Crystal; Symmetry; Functional; K_0 [GPa]
Cu2Zn3(AsO4)4; P1; r2SCAN+U; 50
Ba3Ru2O7; I4/mmm, no. 139; r2SCAN; 135
aluminate sodalite Ca4Al6O12Te; -; r2SCAN; 93
tetraphosphorus pentasulfide; P2_1, no. 4; r2SCAN+rVV10; 12
Li8Mg; R-3, no. 148; r2SCAN; 15
Sc2CoGeSi; C2/m, no. 12; PBEsol; 124
HfCrSi; Pnma; PBEsol; 189
Hf3ZrO; C2/c, no. 15; r2SCAN; 140
Cs2AgNbSe4; Fddd; r2SCAN; 15
CrTiO4; I41/amd; r2SCAN+U; 273
Sc2SbTe; P4/mmm, no. 123; r2SCAN+rVV10; 72
K3GdI6; C2; r2SCAN+rVV10; 8
LaRh3Ge2; P63/mmc; r2SCAN; 130
B2 TiFe; -; r2SCAN; 207
HfVCl6; P-31c, no. 163; r2SCAN+U+rVV10; 18
Ir11Zn6B5; Pmm2, no. 25; r2SCAN; 253
monocalcium aluminate-II; -; r2SCAN; 90
Sc3Ni2Al4; P-6, no. 174; r2SCAN; 106
Mg2Al2S5; P-3m1; r2SCAN; 34
irarsite (IrAsS); P2_13, no. 198; r2SCAN+rVV10; 188
Ag2HgSiSe2S2; C2; r2SCAN+rVV10; 44
Sb4SeS2; R-3m; r2SCAN+rVV10; 37
Na2HgF6; Pnnm, no. 58; r2SCAN; 27
Ca3Ir4Ge4; I-43m, no. 217; r2SCAN; 132
Y3In4; R-3, no. 148; r2SCAN; 61
RbEr2CuS4; Cmcm, no. 63; r2SCAN; 61
WC-type ZrSe; P-6m2, no. 187; r2SCAN; 126
Sc4As3Se; Cmmm, no. 65; r2SCAN; 92
Ba2GdMoO6; C2/m, no. 12; r2SCAN+U; 140
Cd3BeTe4; P-43m, no. 215; r2SCAN+rVV10; 46
wurtz-kesterite copper zinc silicon sulfide; -; r2SCAN; 86
Ga2VO4; Imma, no. 74; r2SCAN+U; 200